DFT (r2SCAN) run on InGaZnO4 in a low-density amorphous state at 5.53 g/cm³, O atom (bonded to 1 In and 2 Ga; 3.90 Å from the defect) at interstitial H (charge -1; as H on metal; nearest metals Zn at 1.6 Å, Ga at 2.0 Å, Zn at 3.0 Å, Zn at 3.1 Å and In at 3.2 Å) (remark: not checked against measurements; a learned potential made the glass; usually not the lowest form at this charge; without the cell's charged background, about 0.2 eV higher per unit of positive charge; with the core hole its sign may differ) finished: initial-state chemical shift of the O 1s binding energy from its mean in the defect-free film = -0.58 eV, initial-state O 1s core-level shift (CLS) from the same atom's binding energy in the pristine structure = -0.36 eV
DFT (r2SCAN) run on amorphous In-Zn oxide (In:Zn = 5:1), O atom (bonded to 4 In; 3.02 Å from the defect) at an O vacancy (charge +2; the missing O was bonded to 4 In and 1 Zn; nearest metals Zn at 2.2 Å, In at 2.5 Å, In at 2.6 Å, In at 2.7 Å and In at 2.8 Å) (remark: not checked against measurements; a learned potential made the glass; without the cell's charged background, about 0.2 eV higher per unit of positive charge; with the core hole its sign may differ) finished: initial-state chemical shift of the O 1s binding energy from its mean in the defect-free film = 0.62 eV, initial-state O 1s core-level shift (CLS) from the same atom's binding energy in the pristine structure = 0.29 eV
DFT (r2SCAN) run on amorphous In-Ga-Zn oxide (In:Ga:Zn = 5:1:6), O atom (bonded to 2 In and 1 Zn; 3.87 Å from the defect) at an O vacancy holding one H (charge -1; as H on metal; the missing O was bonded to 1 In, 1 Ga and 1 Zn; nearest metals In at 1.7 Å, In at 2.0 Å, In at 2.3 Å, Zn at 2.3 Å and Zn at 3.7 Å) (remark: not checked against measurements; a learned potential made the glass; the structure isn't a minimum in HSE06; metals trap two of the electrons, and in HSE06 such forms are almost never as stable as charge +1; without the cell's charged background, about 0.2 eV higher per unit of positive charge; with the core hole its sign may differ) finished: initial-state chemical shift of the O 1s binding energy from its mean in the defect-free film = -0.65 eV, initial-state O 1s core-level shift (CLS) from the same atom's binding energy in the pristine structure = -0.10 eV
DFT (r2SCAN) run on amorphous In2O3, O atom (neighbours In at 2.15 Å (which has 5 O), In at 2.16 Å (6 O), In at 2.31 Å (6 O), In at 2.37 Å (5 O); 2.53 Å from the defect) at interstitial H (charge -1; as H on metal; nearest metals In at 1.9 Å, In at 2.0 Å, In at 2.9 Å, In at 3.0 Å and In at 3.2 Å) (remark: not checked against measurements; a learned potential made the glass; usually not the lowest form at this charge; without the cell's charged background, about 0.2 eV higher per unit of positive charge; with the core hole its sign may differ) finished: initial-state chemical shift of the O 1s binding energy from its mean in the defect-free film = -0.44 eV, initial-state O 1s core-level shift (CLS) from the same atom's binding energy in the pristine structure = -0.41 eV
DFT (r2SCAN) run on amorphous In-Ga-Zn oxide (In:Ga:Zn = 1:4:1), O atom (neighbours Ga at 1.83 Å (which has 4 O), Ga at 1.92 Å (5 O), Ga at 1.98 Å (5 O)), defect-free, quenched sample 1 (remark: not checked against measurements; a learned potential made the glass) finished: initial-state chemical shift of the O 1s binding energy from its mean in the defect-free film = -0.34 eV
DFT (r2SCAN) run on non-crystalline In-Ga oxide of metal composition In:Ga = 2:1, O atom (bonded to 2 In and 1 Ga; to 3 In and 1 Ga without the defect; 1.77 Å from the defect) at an O vacancy (charge +2; the missing O was bonded to 3 In and 1 Ga; nearest metals In at 2.1 Å, Ga at 2.1 Å, In at 2.4 Å, In at 2.7 Å and Ga at 3.1 Å) (remark: not checked against measurements; a learned potential made the glass; without the cell's charged background, about 0.2 eV higher per unit of positive charge; with the core hole its sign may differ) finished: initial-state chemical shift of the O 1s binding energy from its mean in the defect-free film = 0.20 eV, initial-state O 1s core-level shift (CLS) from the same atom's binding energy in the pristine structure = 0.28 eV
DFT (r2SCAN) run on amorphous phase of In-Ga-Zn-O with 1:3:6 cation stoichiometry, O atom (bonded to 2 Ga and 1 Zn; to 1 In and 2 Ga without the defect; 3.66 Å from the defect) at interstitial H (charge -1; as a hydroxyl; nearest metals Zn at 2.4 Å, Zn at 2.4 Å, In at 2.6 Å, Zn at 2.7 Å and Zn at 2.7 Å) (remark: not checked against measurements; a learned potential made the glass; metals trap two of the electrons, and in HSE06 such forms are almost never as stable as charge +1; without the cell's charged background, about 0.2 eV higher per unit of positive charge; with the core hole its sign may differ) finished: initial-state chemical shift of the O 1s binding energy from its mean in the defect-free film = 0.29 eV, initial-state O 1s core-level shift (CLS) from the same atom's binding energy in the pristine structure = -0.53 eV
DFT (r2SCAN) run on amorphous phase of In-Ga-Zn-O with 5:1:3 cation stoichiometry, O atom (bonded to 1 In, 1 Ga and 1 Zn; 3.21 Å from the defect) at an O vacancy holding two H (charge +2; as one H on metal and a hydroxyl; the missing O was bonded to 3 In and 1 Ga; nearest metals Ga at 1.8 Å, In at 2.3 Å, In at 2.3 Å, In at 2.3 Å and In at 3.5 Å) (remark: not checked against measurements; a learned potential made the glass; without the cell's charged background, about 0.2 eV higher per unit of positive charge; with the core hole its sign may differ) finished: initial-state chemical shift of the O 1s binding energy from its mean in the defect-free film = 0.17 eV, initial-state O 1s core-level shift (CLS) from the same atom's binding energy in the pristine structure = 0.04 eV
DFT (r2SCAN) run on non-crystalline In-Zn oxide of metal composition In:Zn = 1:5, O atom (bonded to 1 In and 3 Zn; 3.06 Å from the defect) at interstitial H (charge +1; as a hydroxyl; nearest metals Zn at 2.5 Å, Zn at 2.5 Å, Zn at 2.6 Å, Zn at 2.7 Å and Zn at 2.8 Å) (remark: not checked against measurements; a learned potential made the glass; includes a lasting rearrangement of the glass; without the cell's charged background, about 0.2 eV higher per unit of positive charge; with the core hole its sign may differ) finished: initial-state chemical shift of the O 1s binding energy from its mean in the defect-free film = 0.08 eV, initial-state O 1s core-level shift (CLS) from the same atom's binding energy in the pristine structure = -0.03 eV
DFT (r2SCAN) run on amorphous phase of In-Ga-Zn-O with 3:1:1 cation stoichiometry, O atom (bonded to 3 In and 1 Zn; 3.89 Å from the defect) at interstitial H (charge +1; as a hydroxyl; nearest metals In at 2.6 Å, In at 2.7 Å, In at 2.8 Å, Ga at 2.8 Å and In at 3.0 Å) (remark: not checked against measurements; a learned potential made the glass; without the cell's charged background, about 0.2 eV higher per unit of positive charge; with the core hole its sign may differ) finished: initial-state chemical shift of the O 1s binding energy from its mean in the defect-free film = 0.10 eV, initial-state O 1s core-level shift (CLS) from the same atom's binding energy in the pristine structure = 0.16 eV
DFT (r2SCAN) run on amorphous phase of In-Ga-Zn-O with 1:1:4 cation stoichiometry, O atom (bonded to 1 In, 1 Ga and 2 Zn; 2.87 Å from the defect) at interstitial H (charge +1; as a hydroxyl; nearest metals Ga at 2.5 Å, Zn at 2.5 Å, Zn at 2.6 Å, Zn at 2.7 Å and In at 2.8 Å) (remark: not checked against measurements; a learned potential made the glass; without the cell's charged background, about 0.2 eV higher per unit of positive charge; with the core hole its sign may differ) finished: initial-state chemical shift of the O 1s binding energy from its mean in the defect-free film = 0.06 eV, initial-state O 1s core-level shift (CLS) from the same atom's binding energy in the pristine structure = 0.02 eV
DFT (r2SCAN) run on amorphous phase of In-Ga-Zn-O with 2:1:1 cation stoichiometry, O atom (bonded to 3 In and 1 Zn; 3.50 Å from the defect) at an O vacancy (charge +2; the missing O was bonded to 2 In, 1 Ga and 1 Zn; nearest metals Zn at 2.2 Å, Ga at 2.4 Å, In at 2.4 Å, In at 2.6 Å and Zn at 3.5 Å) (remark: not checked against measurements; a learned potential made the glass; without the cell's charged background, about 0.2 eV higher per unit of positive charge; with the core hole its sign may differ) finished: initial-state chemical shift of the O 1s binding energy from its mean in the defect-free film = 0.05 eV, initial-state O 1s core-level shift (CLS) from the same atom's binding energy in the pristine structure = 0.10 eV